compound; symmetry; theory; enthalpy of formation [eV atom⁻¹]
CaCrNpO6; P-31c; r²SCAN+U; -2.7